formula  symmetry  case  method  remark  result
reactant-side complex (gas-phase ligand exchange, W(CH3)6 + Zn(C2H5)2 → W(C2H5)(CH3)5 + Zn(C2H5)(CH3))  -  spin-zero state  ωB97M-V//ωB97X-D3(BJ)  not checked against measurements  enthalpy at 298 K relative to the separated reactants -18.7 kJ/mol
Ni  Fm-3m  Au on Ni's site next to a vacancy of Ni, in the lowest form on its migration path  PBEsol  the same calculation in RPBE missed its lab check  lowest principal value of the elastic dipole (positive if it expands the crystal) 2.4 eV; middle principal value of the elastic dipole (positive if it expands the crystal) 5.2 eV; highest principal value of the elastic dipole (positive if it expands the crystal) 5.9 eV
the reaction SiH3Cl* → SiH2Cl* + H* on Si-terminated TaSi2(10-12) precovered with 7.9 Br per nm²  -  1.53 nm² cell  r2SCAN+rVV10//rev-vdW-DF2  the same calculation in rev-vdW-DF2 missed its lab check on clean surfaces' barriers; the surface itself rearranges; the layer rearranges into a higher form than its reference, and a lower one may exist; an adsorbed state may be short-lived; the layer has a lower arrangement that the search missed; may include a further rebuilding of the surface  reverse activation barrier from the separately adsorbed products 1.00 eV
hexagonal GaN  -  Fe_{Ga}–P_{N}, q = 0, C3v  PBEsol at r2SCAN's lattice  -  mean distance from P to 3 Ga neighbours (for the defect's P) 2.221 Å
wurtzite-structure AlN containing 16.7 at.% magnesium and 16.7 at.% silicon relative to total cations  -  uniform switching path through layered-hexagonal, (0001) film, ε_biax = 0%, one quasirandom Al32Mg8Si8N48 cell  HSE06 on r2SCAN+rVV10 geometries  not checked against measurements  switching barrier 432.1 meV per formula unit
Mg,Nb:HfO2, orthorhombic Pbcn, 6.25% Mg + 12.5% Nb on cation sites  -  σ = 0, single SQS configuration, Hf26Nb4Mg2O64  r2SCAN+rVV10  -  effective coordination number of O 2.8; mean bond length of O 2.062 Å
W(110) clean surface  -  reaction O2 → O* + O* (dissociative adsorption), A = 1.13 nm² per surface cell  r2SCAN+rVV10  not checked against measurements  reaction energy (from the separated reactants to the product) -7.60 eV; reaction energy (from the separated reactants to the product, at the best site found) -8.96 eV
MFM capacitor at V = 0 (film: Pca21 Hf0.5Zr0.5O2 (001), both electrodes: TiN (111) with Ti termination)  -  8 cation planes thick, ordered alloy, rock-salt TiN strained to fit the film, abrupt single-domain model, polarization counted from cubic fluorite, with Ru in place of the metal of the electrode's first plane at its top interface, polarized away from the top interface, planes counted from the interface that the polarization points away from  r2SCAN+rVV10  not checked against measurements; the film became distorted at an interface  density of states at the Fermi level in cation plane 7 0.047 per eV per cation; density of states at the Fermi level in cation plane 8 0.29 per eV per cation
clean Ru(0001) surface  -  band of the skeletal bend at C bonded to O and Ru (mixed with the skeletal bend at Ru bonded to C and 9 Ru; 2 modes per cell) at the reacting site after the step CoCp(CO)2 → Co(C5H5)(CO)* + CO*, in-plane cell area of 1.0 nm²  r2SCAN+rVV10  the product may have lower forms  share of the named motion in the band 73 %
zircon-type ZrSiO4  -  V_{Zr}–H_{i}, q = -1, point group C1  r2SCAN  -  bond length H-O (at the defect) 0.977 Å; distance H···O (to the nearest acceptor that the defect's H faces) 2.08 Å; bond length O-O (at the defect) 1.486 Å; net spin moment 0 μB
Al2O3 on Ge(001)  -  Ge atom (bonded to 1 F at 1.77 Å, 1 O at 1.89 Å and 2 Ge at 2.45 to 2.54 Å; bonded to the added F; 0.1 Å into the amorphous Al2O3 from the interface) at a Ge dangling bond (backed by three Ge) with added F (charge 0; 0.4 Å into the amorphous Al2O3 from the interface) in a stack  r2SCAN ΔSCF on HSE06 geometries  atoms' shifts narrowly missed their lab check; one small model of the interface; the defect has rebonded away from its first site  core-level Ge 2p binding-energy shift (relative to the same atom without the defect) 0.75 eV
bcc Mo Σ19 (116)[1-10] symmetric tilt grain boundary containing Fe  -  Mo substitutional site, 1.9 Å off the boundary plane, 1 solute/0.61 nm²  r2SCAN  this method missed its lab check  segregation energy from a substitutional site in bulk Mo (negative if bound) -0.37 eV
fifth intermediate in the aqueous cleavage of the Si-N bond of SiF3-N(SiH3)2 (a cluster model of silicon nitride) by H3PO4  -  2 further explicit waters, etchant at 1 mol/L, associative path; at this point: adduct  B3LYP-D4/C-PCM  -  Si-N distance (bond to the leaving group) 1.952 Å
gaseous Si(OMe)3(dmp)  -  name: (3-dimethylaminopropyl)trimethoxysilane  r2SCAN-D4//ωB97X-D3(BJ)  not checked against measurements  vertical ionization energy 7.62 eV; adiabatic ionization energy 6.91 eV
AlH(CH3)Cl adsorbed on Al-terminated NiAl(100)  -  -  detailed balance with unit sticking on rev-vdW-DF2  this method missed its lab check on binding energies  log10 of the desorption rate constant in s⁻¹ (200 °C) -8.7; log10 of the desorption rate constant in s⁻¹ (300 °C) -4.2; log10 of the desorption rate constant in s⁻¹ (400 °C) -1.0
(0001)-oriented β-Si3N4 with surface concentrations of 6.0 × 10¹⁴ OH/cm² and 6.0 × 10¹⁴ NH/cm²  -  surface O atom (bonded to H and Si, and to Al of the adsorbate; donating an H bond to N; 0.1 Å below the adsorbate-free surface's top heavy atom) beside intact adsorbed AlEt3, coverage = 0.67/nm2  r2SCAN ΔSCF on r2SCAN+rVV10 geometries  its lab check passed, but had no case like this; the surface is metastable, as it has a lower form  core-level O 1s binding energy (from the vacuum level of the adsorbate-free surface, calibrated to one measured line) 538.37 eV
amorphous InGaZnO4 of low density (5.24 g/cm³)  -  O atom (bonded to 1 In, 1 Ga and 1 Zn; 3.73 Å from the defect) at interstitial H (charge +1; as a hydroxyl; nearest metals Zn at 2.5 Å, Zn at 2.6 Å, Ga at 3.3 Å, Zn at 3.4 Å and In at 3.4 Å)  HSE06 on r2SCAN geometries  such values missed their lab check; a learned potential made the glass; includes a lasting rearrangement of the glass  quadrupole coupling C_Q of ¹⁷O 5.58 MHz
the reaction CHCHCHCHCCH* → CHCCHCHCHC* + H* on N/Ti-terminated TiN(100)  -  -  optB88-vdW//rev-vdW-DF2  the same calculation in rev-vdW-DF2 missed its lab check  activation barrier from the adsorbed reactant 1.21 eV
amorphous oxide of In and Ga in the atomic ratio 2:1  -  Ga atom (bonded to 5 O; 3.87 Å from the defect) at two interstitial H from a split H2 (charge 0; as one H on metal and a hydroxyl; the metals nearest to either H are In at 1.7 Å, Ga at 2.5 Å, In at 2.7 Å, In at 2.8 Å and In at 3.0 Å)  r2SCAN  not checked against measurements; a learned potential made the glass; with the core hole its sign may differ  initial-state Ga 1s binding-energy shift (relative to its element's mean in the defect-free film) -0.04 eV; initial-state Ga 1s binding-energy shift (relative to the same atom without the defect) 0.08 eV
rhombohedral LaAlO3  R-3c, No. 167  Mg_{Al}–V_{O}, most stable configuration of each charge state  DD-r2SCAN  rough, as the host's stress is far from linear; not checked against measurements  lowest principal value of the elastic dipole (positive if it expands the crystal) (charge +1, Fermi level at the valence band top) 4.1 eV; middle principal value of the elastic dipole (positive if it expands the crystal) (charge +1, Fermi level at the valence band top) 5.7 eV; highest principal value of the elastic dipole (positive if it expands the crystal) (charge +1, Fermi level at the valence band top) 8.3 eV
InGaAs2  -  recoiling In atom, CuAu-ordered zinc blende structure, bonded to 4 As, 144-atom cell at 0 K, kicked along [-0.48 -0.73 1], 14° from pointing at a bonded neighbour, on a line that passes 0.6 Å from the As atom 2.5 Å ahead, one trajectory after a recoil of 10.9 eV  r2SCAN molecular dynamics  -  distance of the struck atom from its site (at 7.85 fs) 0.33 Å; distance of the struck atom from its site (at 10.56 fs) 0.44 Å; distance of the struck atom from its site (at 16.32 fs) 0.66 Å; distance of the struck atom from its site (at 23.13 fs) 0.87 Å; distance of the struck atom from its site (at 34.17 fs) 1.08 Å; distance of the struck atom from its site (at 50.65 fs) 1.24 Å
adsorbed MoO2Br2 on Si-terminated Mo5Si3(110)  -  -  detailed balance with unit sticking on r2SCAN+rVV10//rev-vdW-DF2  the same calculation in rev-vdW-DF2 missed its lab check on binding energies  log10 of the desorption rate constant in s⁻¹ (200 °C) -15.6; log10 of the desorption rate constant in s⁻¹ (300 °C) -9.6; log10 of the desorption rate constant in s⁻¹ (400 °C) -5.4
O vacancy complexed with OH near the Si4O5N2-Si(001) interface  -  d_int = 0.3 Å (in a-Si4O5N2, from interface #1)  r2SCAN  one site in one model; its depth differs with its charge; this method missed its lab check  O-H bond length (charge state 0) 0.965 Å; harmonic O-H stretch wavenumber (charge state 0) 3686 cm-1; anharmonic O-H stretch wavenumber (charge state 0) 3464 cm-1; harmonic O-D stretch wavenumber (charge state 0) 2683 cm-1; anharmonic O-D stretch wavenumber (charge state 0) 2566 cm-1
a single Au adatom on Ta(110) under 1.5% of biaxial tension  -  -  transition-state theory on r2SCAN+rVV10  not checked against measurements  rate per path of hopping in the easiest direction (25 °C) 72000 s⁻¹; rate per path of hopping in the easiest direction (100 °C) 1.8e+06 s⁻¹; rate per path of hopping in the easiest direction (250 °C) 7.3e+07 s⁻¹; rate per path of hopping in the easiest direction (400 °C) 5.7e+08 s⁻¹